First-principles data

[rev-vdW-DF2] Ni7CoSi2Ge2 (No. 6), substitutional Al on the Si site (Al_Si) (next to 10 Ni), 1 in 4 (remark: doubtful: it includes the strain energy of another functional's geometry): substitutional energy = -0.11 eV
[HSE06 hybrid DFT] NbHf3C4 (No. 65), neutral missing Hf atom (v_Hf) (site 1 of 2), 32-atom cell (remark: doubtful: the cell's symmetry or starting geometry may have kept it from a lower structure): D(E) averaged from about 0.4 eV below to about 0.4 eV above EF = 0.160 states/eV per atom
[r2SCAN meta-GGA] AlMo2Ti3 (No. 123): lattice parameter a = 3.228 Å, c-axis lattice parameter = 9.214 Å
[MS0] AgAuCaSr (No. 216): D(E) averaged from about 0.2 eV below to about 0.2 eV above EF = 0.648 states/eV per atom, average electron speed at the Fermi level = 6.683 10⁵ m/s
[HSEsol+SOC] ReSrO3 (No. 12): calculated direct band gap = 1.740 eV, orientationally averaged effective hole mass (harmonic average) = 2.327 m0
[HSE06 hybrid DFT] GaCd2AgSe4 (No. 121), substitutional As on the Se site (As_Se), 1 in 16 (remark: doubtful): calculated widest DOS gap near the Fermi level EF = 0.536 eV; vs measured: undoped GaCd2AgSe4 (phase not stated): band gap = 1.74 eV (77 K, approximate value)
[r2SCAN meta-GGA] Al4Pt2WTi (No. 25), neutral antisite Pt on the Al sublattice (Pt_Al) (site 4 of 4), 32-atom cell: average outward displacement of the defect's nearest neighbors = 0.002 Å, largest displacement of a host atom = 0.075 Å
[r2SCAN+rVV10] ordered BiSbS0.5Te2.5 (No. 10), 2D slab, 2 layers: E_vac − E_CBM = 4.49 eV